DFT results

formula	symmetry	system	functional	remark	result
the reaction BH3* → BH2* + H* on Ru(10-15) precovered with 1.8 acac per nm²	-	1.69 nm² cell, acac: acetylacetonate	rev-vdW-DF2	this method missed its lab check on clean surfaces' barriers; the barrier may be too high, as the path starts above the reactants' lowest state; the clean surface's cell may differ in width	change in apparent activation energy relative to the clean surface, both measured from the gas phase 0.32 eV
NH3-facilitated splitting of the Si–N linkage of Si(NHSiH3)F2-NHSiH3 (a molecular model of silicon nitride) by water in aqueous media	-	3 further explicit waters, etchant at 1 mol/L, an alternative to the lowest path found, associative path	ωB97M-V/SMD//B3LYP-D4	this method missed its lab check; ωB97M-V's Si-N barriers are far below those from measured etch rates	maximum Gibbs energy rise from the reactants or any minimum to a later transition state at 25 °C 37.3 kJ/mol
crystalline GaAlAs2 (P-4m2) with 3.4×10²⁰ cm⁻³ of Si impurities at 3.12% Ga-site occupancy	-	ordered alloy, periodic array of neutral dopants, at the undoped r2SCAN lattice, no spin-orbit coupling	r2SCAN	not checked against measurements	ΔE_VBM (doped minus undoped, host cores aligned) -0.024 eV; Bloch character retained by the valence band edge 99 %; proportion of the VBM wavefunction residing on Si 0.1 %; ΔE_C on doping (host-core aligned) -0.070 eV; spectral weight retained by the conduction band edge 95 %; Si contribution to the conduction band minimum 3.9 %
alpha-Al2O3	R-3c	Ta on Al's site, net spin 0 μB at charge +2 and 1 μB at charge +1	HSE06	from an extrapolated curve; such barriers missed their lab check, and real ones can be far lower	E_b,n (classical, CC diagram, q = +2 before capture) 1.39 eV
monoclinic ZrO2	P2_1/c, monoclinic	Ga-on-Zr substitution, charge 0, spin 1/2, about C1 symmetry, nucleus: Zr with 7 O at 2.03 to 2.28 Å, 2.28 Å from the atom with the most spin	PBEsol on HSE06 geometries	a lower, rearranged state exists	spin-up minus spin-down electron count in the atom's Voronoi cell -0.011 electrons
m-HfO2	-	pair made of a Zr-on-Hf substitution and an O vacancy, charge -1, spin 1/2, on the O site with 4 Hf at a mean 2.20 Å, about C1 symmetry, nucleus: Zr with 6 O at 2.12 to 2.28 Å, part of the defect and with the most spin	PBEsol on HSE06 geometries	not checked against measurements	⁹¹Zr quadrupole coupling constant C_Q -22.7 MHz
RuTi	Pm-3m, cubic	K-on-Ru substitution, rich limits set by the pure elements or spontaneous vacancies, ignoring other compounds	optB86b-vdW on r2SCAN geometries	not checked against measurements	solution energy of K under Ru-rich conditions, relative to bulk K 7.18 eV; solution energy of K under Ti-rich conditions, relative to bulk K 5.65 eV
amorphous In-Ga-Zn-O (In:Ga:Zn = 1:3:6)	-	O atom (bonded to 2 Ga and 1 Zn at 1.82 to 2.02 Å), defect-free, quenched sample 8	LAK on r2SCAN geometries	such values missed their lab check; a learned potential made the glass	C_Q (e²qQ/h) of ¹⁷O 5.38 MHz
bare GaAs(110) following bromine adsorption, 3.0 × 10¹⁴ cm⁻² Br added	-	removal of one surface atom as AsBr3(g), 1.35 nm² cell	HSE06//r2SCAN+rVV10	not checked against measurements; a rebuilt layer, which a real surface needn't reach; an upper bound	energy cost of removal at the easiest site found, with any ligands abstracted from the surface 4.09 eV
hexagonal La2O3	P-3m1, trigonal	pair made of a N-on-O substitution and a N-on-O substitution, charge -1, spin 1/2, on the O site with 6 La at a mean 2.73 Å and the O site with 4 La at a mean 2.39 Å, about Cs symmetry, nucleus: La with 6 O at 2.37 to 2.86 Å and 1 N at 2.39 Å, 5.08 Å from the atom with the most spin	PBEsol on HSE06 geometries	this charge is never the stable one	spin-up minus spin-down electron count in the atom's Voronoi cell 0.009 electrons
NiCl2(10-14) plus one NiCl2 unit	-	added Ni atom (originally bonded to 4 Cl) carrying 1 I (the surface has 1 Cl fewer), 1.44 nm² cell	r2SCAN+rVV10	a lower magnetic state may exist	Bader net atomic charge (NAC) of Ni 0.93 e; outward movement of the Ni atom 0.03 Å; bond length from the Ni atom to its nearest bonded surface atom 2.24 Å; remaining surface coordination of the Ni atom, ligands excluded 3
polar o-HfO2 co-doped on the cation sublattice with Si (6.25%) and Sn (6.25%)	-	stress-free, one quasi-random Hf28Si2Sn2O64 cell, single domain, axis 1 the long one and 3 along the polarization as counted from fluorite	r2SCAN	not checked against measurements; the polar phase is strongly distorted	elastic constant C11 191 GPa; elastic constant C22 388 GPa; elastic constant C33 349 GPa; elastic constant C23 141 GPa; elastic constant C13 31 GPa; elastic constant C12 108 GPa
F on O's site in amorphous Ga-Zn oxide (Ga:Zn = 1:2)	-	mean over 3 sites with 4 Zn around the replaced O	HSE06	a learned potential made the glass; not checked against measurements	Fermi level, counted upwards from the conduction band minimum, at which the ion takes two electrons and parts into a neutral O vacancy and a distant ion (charge +1) 0.41 eV
4L GaSe (AbbA/BccB/CbbC/BaaB)	-	sites lettered from the bottom, anions in capitals	rev-vdW-DF2	not checked against measurements	valence-band maximum (VBM) vs. vacuum above the slab -5.456 eV; E_CBM w.r.t. the vacuum above the top surface -4.427 eV
uncovered (100) face of copper	-	Cl atom (in Cl4W; bonded to W, and to Cu of the surface; one of 4 alike) of the adsorbed product of the step WCl5 → WCl4* + Cl*, coverage 0.99 per nm²	r2SCAN ΔSCF on r2SCAN+rVV10 geometries	its lab check passed, but had no case like this; may be in another magnetic state; the product may have lower forms	Cl 2p3/2 binding energy (referenced to the Fermi level, calibrated to one measured line) 198.20 eV
uncovered (110) face of molybdenum	-	band of the O-C stretch of CH3 bonded to O (one mode per cell) at the reacting site before the step OMe* + H* → MeOH (earlier: MeOH dissociates at a bond to H), 1.1 nm² cell	PBEsol	such values missed their lab check in r2SCAN+rVV10	wave number (harmonic) 1011 1/cm